Simulation summary

| Formula | Symmetry | Case | Theory | Result |
|---|---|---|---|---|
| NbFe4Au | F-43m | on the lattice of ZrFe4Au | r2SCAN | average nearest-neighbour interatomic distance 2.591 Å; mean distance d_avg of the 16 nearest atoms from the Nb site 2.922 Å |
| ordered CuIn0.5Ga0.5SeTe | C2, monoclinic | under biaxial strain of +3% in the (001) plane, other dimensions fixed | r2SCAN | average nearest-neighbour interatomic distance 2.546 Å; d_min(Se–first shell) 2.469 Å; largest Se–ligand distance in the first coordination shell 2.681 Å |
| PdGa | P213 | on the lattice of PdAl | r2SCAN | average nearest-neighbour interatomic distance 2.529 Å; mean distance d_avg of the 7 nearest atoms from the Ga site 2.607 Å |
| RbBr3 | P-1 | on the lattice of KBr3 | HSE06 | average nearest-neighbour interatomic distance 2.750 Å; mean distance d_avg of the 8 nearest atoms from the Rb site 3.524 Å |
| Ta2V3Cr | R-3m, rhombohedral | using the Zr2V3Cr cell parameters | r2SCAN | average nearest-neighbour interatomic distance 2.621 Å; mean distance d_avg of the 16 nearest atoms from the Ta site 3.060 Å |
| Ga2TeS | P-3m1 | +4.5% shear strain between [1-100] and [0001] | r2SCAN+D3(BJ) | average nearest-neighbour interatomic distance 2.460 Å; d_min(S–first shell) 2.408 Å; largest S–ligand distance in the first coordination shell 2.408 Å |
| ordered BaSr0.5Ca3.5Zn | I4mm, tetragonal | using the Ba2SrCa7Mg2 cell parameters | r2SCAN | average nearest-neighbour interatomic distance 3.705 Å; mean distance d_avg of the 8 nearest atoms from the Zn site 3.409 Å |
| K2NaPO4 | I-4, tetragonal | using the K2NaSbO4 cell parameters | PBEsol | average nearest-neighbour interatomic distance 2.027 Å; mean distance d_avg of the 4 nearest atoms from the P site 1.572 Å |
| β-cristobalite SiO2 | I-42d | +4.5% biaxial strain in the (110) plane, other dimensions held | HSE06 | average nearest-neighbour interatomic distance 1.614 Å; d_min(O–first shell) 1.614 Å; largest O–ligand distance in the first coordination shell 1.614 Å |
| YMgAl | Imma | on the lattice of CaMgAl | r2SCAN | average nearest-neighbour interatomic distance 3.099 Å; mean distance d_avg of the 16 nearest atoms from the Y site 3.503 Å |
| BaZnBO3F | P-6 | +3% biaxial strain in the (11-20) plane, other dimensions held | r2SCAN | average nearest-neighbour interatomic distance 1.795 Å; d_min(B–first shell) 1.383 Å; largest B–ligand distance in the first coordination shell 1.385 Å |
| BaO4 | P2/m | on the lattice of CaO4 | rVV10 | average nearest-neighbour interatomic distance 1.601 Å; mean distance d_avg of the 10 nearest atoms from the Ba site 2.476 Å |
| BaSrPdZn | R3m, rhombohedral | using the BaSrPdAl cell parameters | r2SCAN | average nearest-neighbour interatomic distance 2.949 Å; mean distance d_avg of the 3 nearest atoms from the Zn site 2.561 Å |
| TaRuSi | Cmcm, orthorhombic | using the TaCoSi cell parameters | r2SCAN | average nearest-neighbour interatomic distance 2.387 Å; mean distance d_avg of the 6 nearest atoms from the Ru site 2.362 Å |
| HfMoGe | Pnma, orthorhombic | ε = +1.5% along [010], all other strain components zero | r2SCAN | average nearest-neighbour interatomic distance 2.640 Å; d_min(Hf–first shell) 2.770 Å; largest Hf–ligand distance in the first coordination shell 3.152 Å |
| Mn2CoZn | P4mm | +1.5% biaxial strain in the (100) plane, other dimensions held | r2SCAN | average nearest-neighbour interatomic distance 2.547 Å; d_min(Co–first shell) 2.477 Å; largest Co–ligand distance in the first coordination shell 3.076 Å |
| CaTlO6I | P312, trigonal | using the BaTlO6I cell parameters | r2SCAN | average nearest-neighbour interatomic distance 2.039 Å; mean distance d_avg of the 6 nearest atoms from the Ca site 2.655 Å |
| Ti2Mn3Fe | R-3m, rhombohedral | using the Sc2Mn3Fe cell parameters | PBEsol | average nearest-neighbour interatomic distance 2.536 Å; mean distance d_avg of the 16 nearest atoms from the Ti site 2.872 Å |
| ordered Sn0.1Si0.3Ge0.6 | Cm, monoclinic | sheared by +3.38% between the [010] and [100] axes | HSE06 | average nearest-neighbour interatomic distance 2.420 Å; d_min(Si–first shell) 2.398 Å; largest Si–ligand distance in the first coordination shell 2.583 Å |
| CdNiSnSe4 | I-4, tetragonal | using the CdZnSnSe4 cell parameters | r2SCAN | average nearest-neighbour interatomic distance 2.453 Å; mean distance d_avg of the 4 nearest atoms from the Ni site 2.384 Å |
| SnBi4S7 | P-3m1, trigonal | ε = +2.4% along [11-20], all other strain components zero | r2SCAN+rVV10 | average nearest-neighbour interatomic distance 2.783 Å; d_min(S–first shell) 2.719 Å; largest S–ligand distance in the first coordination shell 3.008 Å |
| K5H4F | R-3m, rhombohedral | sheared by +2.4% between the [0001] and [11-20] axes | HSE06 | average nearest-neighbour interatomic distance 2.765 Å; d_min(K–first shell) 2.713 Å; largest K–ligand distance in the first coordination shell 2.848 Å |
| Ti4BN3 | Pm-3m, cubic | using the Hf4BN3 cell parameters | r2SCAN | average nearest-neighbour interatomic distance 2.290 Å; mean distance d_avg of the 6 nearest atoms from the Ti site 2.290 Å |
| MgTe | F-43m | -3% biaxial strain in the (111) plane, other dimensions held | r2SCAN | average nearest-neighbour interatomic distance 2.740 Å; d_min(Te–first shell) 2.740 Å; largest Te–ligand distance in the first coordination shell 2.753 Å |
| ZrSiC2 | Pmn21 | on the lattice of TiSiC2 | r2SCAN | average nearest-neighbour interatomic distance 1.889 Å; mean distance d_avg of the 4 nearest atoms from the Zr site 2.122 Å |
| LiTlCl2 | Cmcm, orthorhombic | using the LiTlBr2 cell parameters | r2SCAN | average nearest-neighbour interatomic distance 2.693 Å; mean distance d_avg of the 2 nearest atoms from the Cl site 2.462 Å |
| AlB2-type TaB2 | - | ε = -3% along [11-20], all other strain components zero | r2SCAN | average nearest-neighbour interatomic distance 1.963 Å; d_min(B–first shell) 1.743 Å; largest B–ligand distance in the first coordination shell 1.783 Å |
| BeAg2TiS4 | I-42m, tetragonal | ε = -3% along [100], all other strain components zero | HSE06 | average nearest-neighbour interatomic distance 2.236 Å; d_min(Ti–first shell) 2.268 Å; largest Ti–ligand distance in the first coordination shell 2.268 Å |
| Cd2SnS3 | P-3m1, trigonal | using the Pb2SnS3 cell parameters | PBEsol | average nearest-neighbour interatomic distance 2.902 Å; mean distance d_avg of the 6 nearest atoms from the Cd site 2.883 Å |
| Zr2As | I4/mmm, tetragonal | using the Ti2As cell parameters | r2SCAN | average nearest-neighbour interatomic distance 2.579 Å; mean first-shell distance ⟨R⟩ for the Zr site 2.643 Å |
| Sc2RhNi | P4/mmm | on the lattice of Sc2RhPd | r2SCAN | average nearest-neighbour interatomic distance 2.813 Å; mean distance d_avg of the 14 nearest atoms from the Ni site 2.999 Å |
| ordered Cd0.5Zn0.5S0.75Se0.25 | Pm, monoclinic | using the Mg2Zn2S3Se cell parameters | r2SCAN | average nearest-neighbour interatomic distance 2.355 Å; mean distance d_avg of the 4 nearest atoms from the Cd site 2.503 Å |